{"compound": "Cu", "space_group": "Fm-3m, No. 225", "system": "pair of substitutional magnesium (replacing copper) and interstitial boron atoms, 108-atom host supercell", "method": "PBEsol on rescaled r2SCAN geometries", "remark": "not checked against measurements; the lone B has another site of nearly the same energy", "maximum binding energy among the configurations examined (attraction positive) [eV]": 0.186}